| Formula | Symmetry | Case | Functional | Remark | Result |
|---|---|---|---|---|---|
| Mg5InSi | P4/mmm | - | SCAN+rVV10 | doubtful: the k-mesh, or the interpolation on it, may be too coarse | DOS within ~0.2 eV of EF 0.309 states/eV per atom |
| MgPtNiAl | F4̄3m | - | LAK | - | DOS within ~0.2 eV of EF 0.511 states/eV per atom; average vF 6.296 10⁵ m/s |
| ScCuSi | P6₃/mmc | under biaxial strain of +0.8% in the (0001) plane | DFT-PBEsol | - | DOS within ~0.2 eV of EF 0.480 states/eV per atom; strain energy Es 1.553 meV/atom; average in-plane stress (σxx + σyy)/2 (tensile > 0) 2.081 GPa |
| 2H-VS2 | P63/mmc | - | r2SCAN+D3(BJ)+SOC | - | DOS within ~0.2 eV of EF 0.165 states/eV per atom; maximum spin magnetic moment on a single atom 0.997 μ_B; largest orbital moment magnitude on any atom 0.007 μ_B |
| Ti2WPt | Fm-3m | - | DFT (r2SCAN) | doubtful | DOS within ~0.2 eV of EF 0.239 states/eV per atom |
| Ti4Cu | I4/mmm | - | hybrid DFT (HSE06) | - | DOS within ~0.2 eV of EF 0.721 states/eV per atom |
| LuAgSn | P6₃mc | - | BLYP | - | DOS within ~0.2 eV of EF 0.158 states/eV per atom |
| ordered ZnS₀.₂₅Se₀.₇₅ | Pmmm | - | DFT (r2SCAN) | - | DOS within ~0.2 eV of EF 0.215 states/eV per atom |
| Sn₂CuIn | P4/mmm | - | WC | - | DOS within ~0.2 eV of EF 0.437 states/eV per atom |
| RbAgAlF₆ | C2 | - | hybrid DFT (HSE06) | - | DOS within ~0.2 eV of EF 0.545 states/eV per atom |
| TiTa3 | P4/nmm | on the lattice of TiV3 | hybrid DFT (HSE06) | - | DOS within ~0.2 eV of EF 0.995 states/eV per atom |
| Ta₂MoN₃ | R32 | uniaxial strain ∥ [0001]: +2%, transverse dimensions constant | rev-vdW-DF2 | - | DOS within ~0.2 eV of EF 0.410 states/eV per atom; strain energy Es 9.678 meV/atom; tension-positive uniaxial stress 14.56 GPa |
| MoPt₂Ag | P4/mmm | - | AM05 | - | DOS within ~0.2 eV of EF 0.552 states/eV per atom; average vF 5.175 10⁵ m/s |
| Sc3CuAl3Ge2 | P-62m | - | hybrid DFT (HSE06) | doubtful | DOS within ~0.2 eV of EF 0.389 states/eV per atom |
| L12 TiAl3 | Pm-3m | +0.5% biaxial strain in the (001) plane | LAK | - | DOS within ~0.2 eV of EF 0.548 states/eV per atom; average vF 5.477 10⁵ m/s; strain energy Es 0.645 meV/atom; average in-plane stress (σxx + σyy)/2 (tensile > 0) 1.349 GPa |
| PbGe₅ | Imm2 | - | rSCAN | - | DOS within ~0.2 eV of EF 0.058 states/eV per atom |
| γ-CuTi-type TiAg | - | - | optB88-vdW | - | DOS within ~0.2 eV of EF 0.519 states/eV per atom; average vF 3.735 10⁵ m/s |
| Hf₂CoSn₃ | Cmmm | - | hybrid DFT (HSE06) | - | DOS within ~0.2 eV of EF 0.501 states/eV per atom |
| Zr₃Mo | Immm | - | DFT (r2SCAN) | - | DOS within ~0.2 eV of EF 0.969 states/eV per atom; average vF 3.796 10⁵ m/s |
| WCo | Pmma | under biaxial strain of +1.5% in the (001) plane | DFT-PBEsol | - | DOS within ~0.2 eV of EF 0.891 states/eV per atom; average vF 3.601 10⁵ m/s; strain energy Es 9.727 meV/atom; average in-plane stress (σxx + σyy)/2 (tensile > 0) 8.062 GPa |
| AlSc₃Ru₂ | P4/mmm | in the unit cell of MgSc₃Ru₂ | PBEsol+SOC | - | DOS within ~0.2 eV of EF 0.545 states/eV per atom |
| CaCuO₂ | P4/mmm | ε_[100] = -1%, uniaxial | rev-vdW-DF2 | - | DOS within ~0.2 eV of EF 0.178 states/eV per atom; average vF 6.680 10⁵ m/s; strain energy Es 0.900 meV/atom; tension-positive uniaxial stress -2.428 GPa |
| Hf₂Ir | I4/mcm | - | AM05 | - | DOS within ~0.2 eV of EF 0.950 states/eV per atom |
| Ga2Al2N3P | P3m1 | +1.6% biaxial strain in the (0001) plane, other dimensions held | vdW-DF2 | - | DOS within ~0.2 eV of EF 0.052 states/eV per atom; strain energy Es 6.243 meV/atom; average in-plane stress (σxx + σyy)/2 (tensile > 0) 4.484 GPa |